layered hexagonal (held flat) Zn0.67Mg0.33O with uncompensated vacancies on 4.17% of the O sites, stress-free, one quasi-random Zn32Mg16O46 cell; r2SCAN+rVV10; effective coordination number of Zn 4.3; mean bond length of Zn 2.037 Å; effective coordination number of Mg 4.8; mean bond length of Mg 2.027 Å; effective coordination number of O 4.6; mean bond length of O 2.032 Å
layered hexagonal (held flat) ZnO with Li on 4.17% of the cation sites and Al on 4.17% of the cation sites, stress-free, one quasi-random Zn44Li2Al2O48 cell; r2SCAN+rVV10; effective coordination number of Zn 4.4; mean bond length of Zn 2.020 Å; effective coordination number of Li 4.1; mean bond length of Li 2.019 Å; effective coordination number of Al 4.7; mean bond length of Al 1.863 Å
layered hexagonal (held flat) ZnO with Al on 12.5% of the cation sites and compensating vacancies on 6.25% of the cation sites, stress-free, one quasi-random Zn39Al6O48 cell; r2SCAN+rVV10; effective coordination number of Zn 4.4; mean bond length of Zn 2.012 Å; effective coordination number of Al 4.6; mean bond length of Al 1.845 Å; effective coordination number of O 4.0; mean bond length of O 1.978 Å